Compound & Symmetry & System & Theory & Remark & Total reaction energy per atom removed [eV] \\
\hline
bulk LaF3 & P-3c1 & etch reaction LaF3(s) + 3 HCOOH(g) → La(HCOO)3(g) + 3 HF(g) & r2SCAN+rVV10 & - & 4.36 \\
(100) facet of HfF₄ & - & reaction Hf* + 4 F* + PEt3(g) → Hf vacancy + HfF4(PEt3)(g) at a top Hf atom (originally bonded to 6 F), surface unit cell of 1.52 nm² & ωB97M-V//r2SCAN+rVV10 & not checked against measurements & 2.67 \\
amorphous ZrF4 & - & reaction Zr* + 4 F* + 3 Al(CH3)3(g) → Zr vacancy + ZrF(CH3)3(g) + 3 AlF(CH3)2(g) at a top Zr atom (originally bonded to 6 F), 1.39 nm² cell & RPBE//r2SCAN+rVV10 & r2SCAN+rVV10 missed its lab check on which materials etch; one site of one small amorphous model & 2.41 \\
α-AlF₃(011̄2) with a single AlF₃ ad-unit & - & reaction Al* + 3 F* + NH3(g) → AlF3(NH3)(g) at the added Al atom (originally bonded to 5 F), surface unit cell of 1.92 nm² & ωB97M-V//r2SCAN+rVV10 & not checked against measurements & 1.52 \\
Cl-covered monoclinic HfO₂(1̄11), 9.2 Cl atoms/nm² & - & reaction Hf* + 4 Cl* + THF(g) → Hf vacancy + HfCl4(THF)(g) at a top Hf atom (originally bonded to 4 O and 3 Cl), surface unit cell of 1.31 nm² & ωB97M-V//r2SCAN+rVV10 & not checked against measurements; includes the strain of a crowded layer; may include a rearrangement of the surface & 0.74 \\
ScF3(100) at its sixfold site & - & reaction Sc* + 3 F* + 2 SiCl4(g) → Sc vacancy + ScFCl2(g) + 2 SiFCl3(g) at a top Sc atom (originally bonded to 6 F), 1.62 nm² cell & ωB97M-V//r2SCAN+rVV10 & r2SCAN+rVV10 missed its lab check on which materials etch; includes a rearrangement of the surface; the vacancy's form may be peculiar to r2SCAN+rVV10 & 3.79 \\
periodic bulk crystal of HfF₄ & C2/c & etch reaction HfF4(s) + 4 Hacac(g) → Hf(acac)4(g) + 4 HF(g) & rev-vdW-DF2//r2SCAN+rVV10 & only r2SCAN+rVV10 has a lab check's verdict & 2.33 \\
fluorinated β-Ga2O3(010), with 11.6 F per nm² & - & reaction Ga* + 3 F* + SiCl4(g) → Ga vacancy + GaF2Cl(g) + SiFCl3(g) at a top Ga atom (originally bonded to 3 F and 2 O), 1.37 nm² cell & ωB97M-V//r2SCAN+rVV10 & r2SCAN+rVV10 missed its lab check on which materials etch; the surface is metastable, as it has a lower form & 3.95 \\